Computed values

formula  space group  system  method  remark  result
lithium- and niobium-codoped wurtzite GaN, with 12.5% and 12.5% of cation sites occupied, respectively  -  σ = 0, single SQS configuration, Ga$_{36}$Li$_{6}$Nb$_{6}$N$_{48}$  r2SCAN  not checked against measurements; the gap is narrow, which makes responses unsure  static dielectric constant perpendicular to c at fixed strain 12.28; static relative permittivity ε$_{r}$ along c at constant strain 29.07
atomic H adsorbed on Al/Sc-terminated Al3Sc(111) precovered with 6.9 H per nm²  -  2.03 nm² of surface per periodic cell  r2SCAN+rVV10//rev-vdW-DF2  the same calculation in rev-vdW-DF2 missed its lab check on clean surfaces; the search may have missed a lower arrangement of the layer  reaction energy of formation from gaseous H$_{2}$ -0.25 eV
In$_{2}$O$_{3}$ (amorphous)  -  O atom (bonded to 4 In; 2.73 Å from the defect) at interstitial H (charge +1; as a hydroxyl; nearest metals In at 2.5 Å, In at 2.5 Å, In at 2.7 Å, In at 2.8 Å and In at 2.9 Å)  r2SCAN  such values missed their lab check; a learned potential made the glass  oxygen-17 quadrupolar coupling C_Q -2.92 MHz; asymmetry parameter η of the electric field gradient tensor 0.54
amorphous mixed oxide of indium, gallium and zinc in the atomic proportions 1:3:2  -  O atom (neighbours Ga at 1.83 Å (which has 3 O), Ga at 1.87 Å (4 O), Zn at 1.99 Å (4 O); 2.79 Å from the defect) at an O vacancy (charge +1; the missing O was bonded to 3 Ga; nearest metals Ga at 1.7 Å, Ga at 1.7 Å, Zn at 3.1 Å, Ga at 3.3 Å and Zn at 3.3 Å)  r2SCAN  not checked against measurements; a learned potential made the glass; this form is never the stable one in HSE06  Fermi contact coupling A$_{iso}$ of ¹⁷O -30.8 MHz; principal ¹⁷O hyperfine coupling constant of smallest magnitude -20.3 MHz; principal ¹⁷O hyperfine coupling constant of intermediate magnitude -20.6 MHz; principal ¹⁷O HFCC (largest in magnitude) -51.6 MHz
loss of OH from FeO(OH)$_{2}$ to give FeO(OH) in the gas phase  -  -  r2SCAN-D4//ωB97X-D3(BJ)  not checked against measurements; the double hybrid and the other functionals disagree; a ground state's spin is unsure  BDE(0 K) 3.41 eV
cyclo[C(CH(CH$_{3}$)$_{2}$)CHCHC(CH$_{2}$)CHCH]* + O* → cyclo[C(C(CH$_{3}$)$_{2}$)CHCHC(CH$_{2}$)CHCH]* + OH* on Ru(0001)  -  -  RPBE//rev-vdW-DF2  not checked against measurements  energy of reaction with all species adsorbed separately 0.85 eV
single Ga atom on freestanding 1H-phase MoS$_{2}$ monolayer with two S vacancies on opposite faces at nearest sites  -  -  HSE06+rVV10 on r2SCAN+rVV10 geometries  not checked against measurements  E$_{b}$ for penetration through the sheet, from the landing site 2.71 eV
NiSi (nickel monosilicide)  Pnma, no. 62  MnP-type phase, lattice parameters b < a < c, shear deformation in the (101)[010] system with relaxation of the other stresses  RPBE  not well converged with the k-mesh, so an early peak may not be real  τ$_{true}$ at shear strain γ = 1.4% 1.54 GPa; τ$_{true}$ at shear strain γ = 3.5% 3.83 GPa; τ$_{true}$ at shear strain γ = 7% 7.42 GPa; τ$_{true}$ at shear strain γ = 8.8% 8.97 GPa; τ$_{true}$ at shear strain γ = 9.6% 9.60 GPa; τ$_{true}$ at shear strain γ = 10.5% 9.72 GPa